low-density amorphous InGaZnO4 (4.75 g/cm³), O atom (bonded to 2 In and 1 Ga; to 1 In, 1 Ga and 1 Zn without the defect; 3.63 Å from the defect) at an O vacancy (charge +2; the missing O was bonded to 2 In and 1 Ga; nearest metals Ga at 2.0 Å, In at 2.4 Å, Zn at 2.8 Å, Ga at 2.8 Å and In at 2.8 Å) by r²SCAN (remark: not checked against measurements; a learned potential made the glass; includes a lasting rearrangement of the glass; without the cell's charged background, about 0.2 eV higher per unit of positive charge; with the core hole its sign may differ) => initial-state O 1s binding-energy shift (relative to its element's mean in the defect-free film) -0.40 eV, initial-state O 1s binding-energy shift (relative to the same atom without the defect) -0.42 eV